Relaxed structures from a DFT study of an O vacancy near the interface of Al2O3 on In0.5Ga0.5As(110)

They can include metastable forms and reference structures, such as a clean host or a free molecule. Learned potentials proposed many of the starting structures, and made any amorphous part.

A periodic cell (Al60As54Ga30H4In24O89, charge +2), relaxed in r2SCAN:
261
Lattice="11.849 0 0 0 12.4576 0 0.4713 -0.3127 30.4117" pbc="T T T"
As 1.646 4.078 0.12
As 7.512 8.207 0.076
As 1.587 8.188 0.179
As 1.607 12.386 0.309
As 7.833 4.142 0.42
Ga 9.137 6.374 0.364
Ga 3.071 6.136 0.451
Ga 9.08 1.91 0.623
Ga 8.956 10.051 0.733
Ga 2.748 2.039 0.836
Ga 2.719 10.254 0.792
As 7.739 12.276 0.807
H 8.532 12.316 2.097
In 0.224 4.097 2.335
In 6.134 8.138 2.345
In 0.264 8.171 2.438
In 6.119 4.127 2.463
As 4.438 6.138 2.535
As 10.436 6.159 2.478
In 0.164 12.319 2.496
As 10.486 1.999 2.629
As 4.453 2.074 2.596
As 4.427 10.171 2.566
As 10.448 10.208 2.662
In 5.827 12.34 2.663
As 7.628 8.178 4.537
Ga 8.998 1.948 4.636
As 7.659 4.045 4.593
As 1.703 4.059 4.551
Ga 3.137 6.093 4.625
Ga 9.037 6.119 4.557
As 1.748 8.16 4.606
As 1.743 12.33 4.612
Ga 3.07 1.987 4.667
Ga 3.094 10.23 4.665
Ga 8.985 10.249 4.653
As 7.586 12.337 4.652
In 0.11 4.02 6.636
In 0.112 8.163 6.644
In 6.061 8.153 6.648
As 10.363 1.937 6.719
As 4.436 1.959 6.74
In 6.067 4.014 6.686
As 4.455 6.086 6.712
As 10.354 6.099 6.673
As 4.461 10.242 6.729
As 10.36 10.255 6.707
In 0.13 12.318 6.678
In 6.038 12.334 6.759
As 1.695 8.148 8.738
Ga 3.049 1.929 8.8
Ga 9.014 1.913 8.817
As 1.672 4 8.759
As 7.641 3.992 8.792
Ga 3.062 6.059 8.755
Ga 9.011 6.064 8.769
As 7.641 8.148 8.754
Ga 3.073 10.211 8.78
Ga 9.005 10.224 8.772
As 1.702 12.3 8.78
As 7.64 12.308 8.826
As 4.44 6.05 10.809
In 6.043 8.116 10.837
In 11.96 8.128 10.822
As 4.453 10.207 10.84
As 10.349 10.216 10.837
As 4.402 1.918 10.885
As 10.354 1.898 10.923
In 6.036 3.958 10.872
In 11.958 3.971 10.878
As 10.351 6.053 10.868
In 6.012 12.31 10.889
In 11.972 12.279 10.878
Ga 8.899 10.208 12.845
Ga 3.111 6.013 12.876
Ga 8.949 6.001 12.926
As 1.737 8.106 12.872
As 7.596 8.093 12.947
Ga 3.139 10.163 12.931
As 1.76 12.239 12.94
Ga 3.096 1.883 13.005
Ga 8.962 1.871 13.012
As 7.572 3.948 13.006
As 1.726 3.956 12.954
As 7.548 12.29 13.003
In 11.831 8.087 14.811
As 10.276 10.178 14.831
In 11.919 12.187 14.935
As 10.468 1.865 15.036
As 4.384 6.032 14.982
As 10.328 5.974 14.974
As 4.471 10.159 15.032
As 4.437 1.899 15.143
In 12.022 3.972 15.076
In 6.036 8.061 15.069
In 6.031 3.952 15.16
In 6.087 12.275 15.256
Ga 2.589 6.307 16.667
Ga 2.749 9.917 16.787
Ga 8.972 10.068 16.916
Ga 2.829 1.954 17.041
As 1.696 12.21 16.985
As 7.945 3.705 17.051
Ga 9.027 5.918 17.089
As 1.081 8.161 17.081
As 7.919 -0.171 17.158
As 7.586 7.955 17.216
As 1.507 4.152 17.328
Ga 9.708 1.74 17.433
H 3.493 9.502 18.208
H 7.169 3.803 18.347
O 3.563 6.677 18.265
O 10.369 10.012 18.293
O 10.868 2.88 18.515
O 3.416 1.489 18.921
O 9.971 5.563 18.893
O 10.475 0.549 18.987
O 4.987 4.141 19.137
Al 11.372 4.505 19.188
Al 11.006 11.39 19.199
Al 2.134 0.169 19.34
Al 3.827 5.397 19.424
Al 3.865 8.02 19.396
O 5.274 9.124 19.575
Al 7.07 8.501 19.66
O 8.08 9.939 19.679
Al 9.772 9.152 19.751
O 0.801 11.235 19.78
O 8.792 7.717 19.898
Al 11.193 1.875 20.012
Al 4.023 2.765 19.997
O 6.299 11.674 20.016
O 2.792 4.18 20.235
O 3.244 11.292 20.206
O 1.125 1.406 20.292
Al 9 6.082 20.295
O 2.28 8.398 20.308
O 5.942 2.369 20.432
Al 6.243 4.09 20.403
O 0.675 5.726 20.41
O 4.55 6.673 20.443
Al 4.924 10.678 20.361
O 7.349 5.452 20.534
Al 1.911 10.134 20.545
O 11.303 8.6 20.678
Al 6.326 0.748 20.794
O 10.937 3.643 20.799
O 10.095 10.811 20.762
Al 8.131 11.252 20.787
Al 0.792 7.434 20.901
O 8.067 0.59 21.1
O 6.741 8.009 21.427
Al 1.67 4.669 21.515
Al 5.899 6.421 21.591
O 10.678 1.204 21.684
O 3.553 2.215 21.682
Al 1.867 1.845 21.827
O 5.402 4.604 21.888
O 9.825 5.981 21.912
Al 11.2 9.999 21.99
O 5.226 0.451 22.076
O 5.008 10.238 22.111
Al 9.025 1.458 22.245
O 1.211 10.009 22.164
Al 10.21 4.255 22.301
O 7.772 10.552 22.411
O 1.139 3.26 22.542
O 8.751 3.185 22.634
Al 6.48 9.307 22.584
O 2.622 5.503 22.731
O 0.566 7.112 22.72
O 1.431 0.547 22.977
Al 4.817 2.021 23.016
Al 11.484 0.464 23.075
Al 10.631 7.189 23.056
O 5.173 6.67 23.169
O 10.429 8.923 23.192
Al 4.751 11.646 23.249
O 11.043 11.286 23.312
Al 4.323 5.093 23.351
O 8.947 0.484 23.719
Al 1.967 9.711 23.735
O 11.136 4.454 23.778
O 6.446 2.005 23.894
Al 1.956 6.666 23.948
O 2.879 8.227 23.855
Al 7.948 11.45 23.988
Al 7.59 3.338 24.132
O 4.279 3.475 24.059
O 3.226 10.923 24.146
O 4.091 0.776 24.168
O 6.137 8.788 24.209
O 6.243 11.724 24.196
Al 0.47 3.064 24.343
O 11.189 1.619 24.369
Al 4.519 7.708 24.422
Al 2.352 0.638 24.509
Al 10.708 10.08 24.613
O 6.925 4.802 24.66
O 10.126 6.765 24.689
O 3.597 6.076 24.93
O 0.693 9.744 24.925
O 2.069 2.308 24.972
O 8.857 10.318 24.973
Al 9.519 1.321 25.23
Al 5.97 0.69 25.299
Al 11.234 5.393 25.344
O 8.825 2.955 25.362
O 0.906 6.452 25.438
Al 3.69 2.876 25.609
O 12.09 3.894 25.915
Al 6.547 8.558 25.927
O 7.702 0.481 25.953
Al 3.335 11.073 25.977
O 2.076 -0.143 26.05
O 7.524 7.067 26.105
O 4.811 8.231 26.147
Al 9.272 7.087 26.224
Al 6.848 5.363 26.294
O 4.935 11.537 26.329
O 4.999 1.859 26.356
O 10.762 10.343 26.394
Al 3.772 5.674 26.667
O 2.974 4.057 26.777
O 2.518 9.77 26.839
Al 0.658 10.017 26.772
Al 8.965 10.16 26.801
O 10.087 1.403 26.879
O 10.224 5.751 26.877
O 7.125 9.875 26.946
O 5.368 5.483 27.083
Al 8.982 3.095 27.159
Al 1.164 6.862 27.197
Al 1.308 3.738 27.332
O 9.433 8.433 27.353
O 7.736 4.362 27.486
O 2.888 7.021 27.462
Al 3.728 8.62 27.535
O 12.15 8.343 27.618
Al 7.913 0.382 27.72
Al 5.748 10.79 27.722
Al 1.772 0.377 27.817
O 0.952 2.015 27.824
O 0.493 11.534 27.942
O 0.712 5.337 28.035
O 9.07 11.514 27.999
Al 4.958 1.27 28.107
Al 11.091 1.886 28.22
O 8.025 2.033 28.248
O 6.279 -0.067 28.32
O 3.393 0.608 28.298
O 10.409 3.518 28.273
Al 10.811 5.237 28.508
O 4.721 9.639 28.509
Al 10.676 8.405 28.636
Al 6.95 3.365 28.848
Al 10.727 11.562 28.782
O 5.423 2.634 29.045
O 10.699 0.771 29.513
O 10.63 9.923 29.526
H 4.611 5.881 29.718

A periodic cell (Al60As54Ga30H4In24O89, charge -1, net moment 1 μB), relaxed in r2SCAN:
261
Lattice="11.849 0 0 0 12.4576 0 0.4713 -0.3127 30.4117" pbc="T T T"
As 1.664 4.046 0.131
As 7.601 8.069 0.07
As 1.633 8.153 0.173
Ga 9.189 6.158 0.345
As 1.638 12.343 0.311
As 7.776 4.011 0.498
Ga 3.103 6.106 0.471
Ga 9.04 1.837 0.646
Ga 9.002 9.95 0.685
Ga 2.75 10.213 0.824
As 7.755 12.174 0.801
Ga 2.747 2.006 0.865
H 8.553 12.192 2.086
In 6.19 8.067 2.307
In 0.238 4.054 2.353
In 0.273 8.104 2.421
In 6.094 4.037 2.51
As 10.445 6.091 2.503
In 0.18 12.277 2.497
As 10.497 1.948 2.615
As 4.439 2 2.632
As 4.47 6.087 2.552
As 4.478 10.112 2.564
As 10.48 10.154 2.633
In 5.857 12.294 2.668
As 7.659 8.157 4.527
Ga 9.026 1.944 4.631
As 1.734 4.032 4.563
As 7.685 4.028 4.611
Ga 3.161 6.081 4.631
Ga 9.073 6.107 4.578
As 1.766 8.134 4.597
Ga 3.121 10.204 4.646
Ga 9.016 10.231 4.628
As 1.762 12.296 4.615
Ga 3.078 1.956 4.7
As 7.625 12.323 4.65
In 0.143 4.033 6.646
In 0.138 8.173 6.648
In 6.094 8.163 6.638
As 10.397 1.946 6.707
In 6.1 4.026 6.702
As 4.49 6.091 6.713
As 10.388 6.101 6.696
As 4.496 10.246 6.699
As 10.387 10.257 6.691
In 0.148 12.327 6.677
As 4.474 1.961 6.755
In 6.075 12.341 6.757
As 1.727 8.197 8.743
As 7.679 8.19 8.746
Ga 3.105 10.267 8.739
Ga 3.091 1.981 8.812
Ga 9.05 1.968 8.796
As 1.718 4.048 8.764
As 7.68 4.037 8.805
Ga 3.095 6.119 8.752
Ga 9.046 6.118 8.785
Ga 9.037 10.274 8.758
As 1.739 12.349 8.77
As 7.678 12.355 8.827
As 4.477 6.123 10.804
In 6.078 8.192 10.822
In 11.997 8.215 10.84
As 4.499 10.282 10.776
As 10.382 10.29 10.829
In 6.058 -0.071 10.893
In 11.997 -0.09 10.855
As 4.452 1.989 10.902
As 10.39 1.987 10.894
In 6.076 4.049 10.883
In 12.003 4.051 10.876
As 10.399 6.129 10.882
Ga 3.178 10.294 12.842
Ga 8.935 10.33 12.835
As 1.778 -0.112 12.922
Ga 3.133 6.144 12.862
As 1.776 8.229 12.896
As 7.632 8.206 12.938
As 7.607 -0.034 13.002
Ga 3.13 1.984 13.011
Ga 9.005 2.008 12.971
As 1.777 4.069 12.953
As 7.626 4.086 13.012
Ga 9.018 6.148 12.953
As 10.28 10.282 14.848
In 11.873 -0.121 14.862
In 11.959 8.314 14.928
As 4.589 10.382 14.859
As 10.47 2.037 14.992
In 12.055 4.096 15.047
As 4.398 6.156 14.978
As 10.438 6.164 15.006
In 6.022 8.207 15.03
In 6.028 4.078 15.13
As 4.466 1.996 15.157
In 6.244 -0.012 15.291
Ga 2.631 6.477 16.683
Ga 3.041 10.336 16.727
As 1.627 -0.067 16.923
Ga 8.924 10.277 16.907
Ga 2.812 2.06 17.021
As 7.935 3.837 17.003
Ga 9.022 6.035 17.025
As 1.398 8.512 17.135
As 7.577 8.074 17.172
Ga 9.616 1.767 17.328
As 1.51 4.288 17.33
As 7.813 -0.016 17.424
H 4.008 10.467 17.972
H 7.167 3.98 18.304
O 3.591 6.667 18.33
O 10.325 10.013 18.279
O 10.824 2.86 18.469
O 3.397 1.478 18.914
O 9.967 5.576 18.877
O 10.469 0.525 19.012
O 4.968 4.096 19.148
Al 11.337 4.476 19.12
Al 10.967 11.374 19.197
Al 2.095 0.171 19.292
Al 3.776 5.312 19.411
Al 3.85 7.872 19.584
Al 7.031 8.459 19.621
O 5.156 9.045 19.57
Al 9.728 9.13 19.718
O 8.032 9.895 19.677
O 0.775 11.217 19.73
O 8.755 7.687 19.892
Al 11.16 1.859 19.971
Al 4.012 2.715 20.006
O 6.253 11.595 20.059
O 2.758 4.116 20.245
O 3.185 11.297 20.237
O 1.097 1.396 20.276
Al 8.992 6.054 20.278
Al 4.845 10.635 20.314
O 5.926 2.327 20.414
Al 6.232 4.044 20.405
O 0.69 5.731 20.421
O 2.281 8.387 20.351
O 7.335 5.415 20.548
O 4.5 6.527 20.539
Al 1.865 10.131 20.528
O 11.281 8.58 20.653
O 10.053 10.775 20.749
Al 6.297 0.702 20.761
O 10.919 3.642 20.761
Al 8.08 11.223 20.758
Al 0.766 7.424 20.919
O 8.03 0.554 21.103
O 6.678 7.97 21.396
Al 1.642 4.649 21.511
Al 5.918 6.346 21.623
O 10.65 1.216 21.678
O 3.531 2.191 21.695
Al 1.84 1.829 21.807
O 5.426 4.524 21.927
O 9.809 5.962 21.903
Al 11.16 9.976 21.967
O 5.21 0.443 22.066
O 1.172 9.99 22.145
O 4.963 10.204 22.084
Al 8.993 1.438 22.231
Al 10.199 4.23 22.281
O 7.742 10.514 22.388
O 1.107 3.239 22.532
O 8.73 3.168 22.623
Al 6.441 9.283 22.551
O 2.598 5.473 22.735
O 0.543 7.103 22.729
O 1.402 0.532 22.959
Al 4.806 2.004 23.017
Al 11.453 0.456 23.057
Al 10.607 7.167 23.057
O 5.178 6.615 23.192
O 10.404 8.902 23.176
Al 4.731 11.626 23.215
O 11.01 11.275 23.272
Al 4.295 5.058 23.356
O 8.923 0.466 23.708
Al 1.954 9.693 23.708
O 11.11 4.434 23.769
O 2.866 8.204 23.826
O 6.429 1.987 23.895
Al 1.933 6.645 23.954
Al 7.927 11.423 23.951
Al 7.575 3.318 24.134
O 4.259 3.452 24.072
O 3.215 10.902 24.118
O 4.071 0.752 24.155
O 6.12 8.76 24.181
O 6.224 11.703 24.166
Al 0.443 3.047 24.338
O 11.168 1.598 24.364
Al 4.502 7.681 24.413
Al 2.328 0.634 24.482
Al 10.691 10.082 24.584
O 6.93 4.784 24.675
O 10.097 6.74 24.679
O 3.559 6.061 24.924
O 0.676 9.739 24.886
O 8.837 10.299 24.935
O 2.048 2.297 24.955
Al 9.491 1.292 25.233
Al 5.941 0.653 25.294
O 8.81 2.933 25.364
Al 11.203 5.373 25.352
O 0.876 6.438 25.433
Al 3.661 2.861 25.619
O 7.68 0.463 25.942
O 12.075 3.88 25.904
Al 6.537 8.544 25.906
Al 3.333 11.085 25.946
O 2.052 -0.152 26.018
O 7.507 7.053 26.11
O 4.798 8.221 26.125
Al 9.26 7.079 26.224
O 4.977 1.844 26.343
Al 6.834 5.348 26.309
O 10.759 10.438 26.336
O 4.936 11.549 26.296
Al 3.731 5.663 26.665
Al 0.649 10.049 26.731
O 2.94 4.044 26.778
O 2.523 9.786 26.795
Al 8.967 10.168 26.764
O 10.071 1.361 26.873
O 10.184 5.721 26.87
O 7.112 9.874 26.907
O 5.333 5.477 27.053
Al 8.969 3.103 27.162
Al 1.123 6.88 27.2
Al 1.267 3.744 27.345
O 9.461 8.474 27.262
O 2.86 7.024 27.439
O 7.703 4.346 27.511
O 12.175 8.415 27.532
Al 3.704 8.623 27.507
Al 7.907 0.372 27.708
Al 5.745 10.784 27.691
Al 1.753 0.375 27.796
O 0.932 2.007 27.814
O 0.49 11.541 27.93
O 0.687 5.343 28.025
O 9.047 11.499 27.985
Al 4.943 1.254 28.093
Al 11.067 1.873 28.214
O 8.019 2.018 28.238
O 10.409 3.508 28.231
O 6.267 -0.077 28.301
O 3.38 0.581 28.254
O 4.715 9.636 28.468
Al 10.777 5.261 28.557
Al 10.704 8.372 28.605
Al 10.713 11.555 28.761
Al 6.947 3.327 28.888
O 5.405 2.615 29.025
O 10.684 0.754 29.502
O 10.634 9.927 29.482
H 4.638 5.812 29.729

A periodic cell (Al60As54Ga30H4In24O89, charge -2), relaxed in r2SCAN:
261
Lattice="11.849 0 0 0 12.4576 0 0.4713 -0.3127 30.4117" pbc="T T T"
As 7.623 7.916 0.063
As 1.666 3.823 0.222
As 1.749 7.843 0.327
As 1.598 12.108 0.329
Ga 9.164 5.925 0.356
As 7.767 3.813 0.535
Ga 9.073 1.685 0.595
Ga 3.214 5.751 0.551
Ga 8.982 9.871 0.568
Ga 2.788 10.052 0.813
As 7.742 12.055 0.795
Ga 2.712 1.756 0.912
H 8.527 12.044 2.088
In 6.242 7.876 2.289
In 0.23 3.868 2.42
In 6.097 3.797 2.528
As 10.394 5.872 2.542
In 0.171 7.901 2.459
In 0.173 12.077 2.532
As 10.492 1.756 2.615
As 4.529 5.889 2.625
As 4.479 9.893 2.581
As 10.438 9.987 2.583
As 4.419 1.784 2.667
In 5.852 12.093 2.661
As 7.652 7.979 4.55
Ga 9.025 1.755 4.633
As 7.683 3.836 4.636
As 1.731 3.856 4.615
Ga 9.061 5.925 4.62
As 1.75 7.958 4.586
Ga 9.011 10.048 4.612
Ga 3.067 1.773 4.732
Ga 3.155 5.903 4.658
Ga 3.106 10.03 4.662
As 1.748 12.119 4.652
As 7.614 12.135 4.656
In 0.13 8.01 6.647
As 10.387 1.776 6.727
In 0.126 3.869 6.681
In 6.092 3.857 6.716
As 4.484 5.93 6.739
As 10.378 5.94 6.733
In 6.086 8.005 6.656
As 4.48 10.082 6.73
As 10.374 10.09 6.691
In 0.136 12.156 6.709
As 4.465 1.794 6.782
In 6.068 12.174 6.763
As 1.718 8.048 8.744
Ga 3.074 1.832 8.829
Ga 9.04 1.817 8.817
As 1.702 3.899 8.794
As 7.672 3.889 8.822
Ga 3.086 5.969 8.77
Ga 9.036 5.974 8.811
As 7.665 8.046 8.77
Ga 3.093 10.12 8.783
Ga 9.028 10.125 8.764
As 1.724 12.199 8.804
As 7.664 12.205 8.84
As 4.475 5.995 10.814
In 6.067 8.072 10.85
In 11.981 8.087 10.83
As 4.477 10.152 10.842
As 10.365 10.163 10.841
As 10.37 1.846 10.929
As 4.431 1.857 10.91
In 6.057 3.907 10.889
In 11.98 3.918 10.901
As 10.379 6 10.903
In 11.988 12.233 10.893
In 6.038 12.256 10.901
Ga 8.915 10.235 12.849
Ga 3.135 6.036 12.868
Ga 8.962 6.012 12.946
As 1.763 8.114 12.882
Ga 3.166 10.182 12.934
Ga 3.119 1.886 13.021
Ga 8.986 1.875 13.016
As 7.594 3.949 13.017
As 1.766 3.97 12.964
As 7.618 8.104 12.963
As 1.778 12.24 12.959
As 7.557 12.299 13.027
In 11.827 8.148 14.798
As 10.281 10.22 14.844
In 11.912 12.249 14.933
As 10.486 1.937 15.021
As 10.343 6.019 14.986
As 4.4 6.086 14.98
As 4.517 10.243 15.028
As 4.475 1.928 15.147
In 12.043 4.017 15.058
In 6.046 8.125 15.085
In 6.033 4.011 15.16
In 6.201 -0.106 15.335
Ga 2.597 6.374 16.657
Ga 2.777 9.993 16.757
Ga 8.953 10.302 16.919
As 1.725 -0.171 16.971
Ga 2.858 2.03 17.021
As 7.948 3.828 17.026
Ga 9.002 6.049 17.078
As 1.102 8.234 17.063
As 7.6 8.108 17.226
As 1.517 4.212 17.312
As 7.812 -0.023 17.416
Ga 9.638 1.777 17.367
O 3.591 6.768 18.246
H 3.513 9.579 18.185
H 7.176 3.886 18.327
O 10.352 10.134 18.304
O 10.821 2.967 18.469
O 3.439 1.581 18.92
O 9.961 5.671 18.871
O 10.499 0.634 18.985
O 5.03 4.247 19.122
Al 11.34 4.582 19.14
Al 11.003 11.486 19.232
Al 2.136 0.266 19.321
Al 3.876 5.505 19.411
Al 3.872 8.125 19.368
O 5.282 9.219 19.559
Al 7.074 8.608 19.687
Al 9.758 9.266 19.754
O 8.083 10.038 19.761
O 0.812 11.348 19.775
O 8.792 7.817 19.891
Al 11.174 1.977 19.971
Al 4.056 2.872 19.974
O 6.313 11.742 20.094
O 2.812 4.289 20.169
O 3.25 11.379 20.191
O 1.129 1.532 20.251
O 0.665 5.817 20.308
Al 9.019 6.188 20.292
O 2.275 8.499 20.26
O 5.971 2.471 20.418
Al 6.272 4.193 20.404
O 4.581 6.79 20.428
Al 4.928 10.759 20.36
O 7.368 5.561 20.542
Al 1.91 10.23 20.534
O 11.299 8.73 20.634
Al 6.339 0.846 20.794
O 10.895 3.738 20.76
Al 0.763 7.534 20.805
O 10.106 10.922 20.794
Al 8.136 11.35 20.876
O 8.07 0.695 21.152
Al 1.681 4.806 21.43
O 6.746 8.139 21.461
Al 5.918 6.538 21.6
O 10.689 1.304 21.663
O 3.574 2.375 21.671
Al 1.888 1.995 21.77
O 5.404 4.711 21.863
O 9.842 6.083 21.898
O 5.185 0.576 22.04
Al 11.201 10.085 22.011
O 1.208 10.118 22.148
O 5 10.316 22.095
Al 9.051 1.547 22.281
Al 10.196 4.351 22.28
O 1.153 3.413 22.464
O 7.796 10.713 22.513
O 2.656 5.635 22.617
O 0.568 7.216 22.58
Al 6.514 9.465 22.631
O 8.758 3.269 22.662
O 1.49 0.669 22.9
Al 11.549 0.554 23.008
Al 4.837 2.142 23.014
Al 10.679 7.261 23.098
O 5.207 6.737 23.191
O 10.478 9.008 23.232
Al 4.709 11.744 23.177
Al 4.295 5.2 23.315
O 11.07 11.4 23.317
O 11.107 4.515 23.746
Al 1.955 9.81 23.723
O 9.023 0.651 23.802
O 2.87 8.332 23.768
O 6.45 2.078 23.891
Al 1.919 6.757 23.86
O 4.096 0.881 24.148
O 4.316 3.603 24.058
O 3.219 11.028 24.095
O 6.154 11.782 24.145
Al 7.638 3.355 24.197
O 6.11 8.87 24.214
Al 7.905 11.694 24.205
O 11.342 1.749 24.285
Al 0.523 3.255 24.285
Al 4.477 7.796 24.39
Al 2.353 0.823 24.46
O 10.038 6.802 24.669
Al 10.715 10.213 24.653
O 7.01 4.813 24.766
O 2.106 2.493 24.888
O 3.521 6.196 24.873
O 0.699 9.895 24.927
O 8.883 10.45 24.993
O 0.827 6.432 25.143
Al 9.815 1.497 25.208
Al 5.81 0.704 25.3
Al 11.236 5.481 25.337
O 8.923 3.009 25.43
Al 3.691 3.068 25.625
O 7.534 0.379 25.865
O 12.034 3.946 25.905
Al 6.495 8.605 25.926
Al 3.324 11.22 25.906
O 2.095 0.033 25.987
O 7.436 7.113 26.14
O 4.754 8.29 26.119
Al 9.198 7.066 26.204
Al 6.717 5.445 26.345
O 4.911 11.678 26.321
O 4.915 1.952 26.356
O 10.782 10.463 26.461
Al 3.554 5.842 26.631
O 10.263 1.091 26.8
O 2.874 4.173 26.774
O 10.037 5.613 26.823
O 2.569 9.925 26.774
Al 0.707 10.099 26.784
Al 8.946 10.184 26.792
O 7.083 9.923 26.919
O 5.167 5.537 26.956
Al 8.955 3.51 27.154
O 9.46 8.473 27.208
Al 1.216 3.834 27.328
Al 3.699 8.735 27.489
Al 7.907 0.462 27.59
O 7.581 4.526 27.622
O 2.84 7.158 27.618
Al 1.754 0.499 27.743
O 0.486 8.59 27.72
Al 5.748 10.886 27.699
O 0.914 2.098 27.816
O 0.557 11.632 27.922
O 8.08 2.147 28.023
O 8.957 11.542 27.971
Al 4.909 1.321 28.096
Al 11.021 1.897 28.148
O 10.42 3.546 28.186
O 0.732 5.346 28.186
O 6.275 0.034 28.292
O 3.346 0.659 28.341
Al 1.218 7.101 28.438
Al 10.729 8.359 28.537
O 4.713 9.729 28.477
Al 10.784 5.409 28.566
Al 10.691 11.576 28.571
Al 6.967 3.313 28.889
O 5.417 2.651 29.039
O 10.649 0.756 29.446
O 10.555 9.959 29.393
H 4.712 5.542 29.79
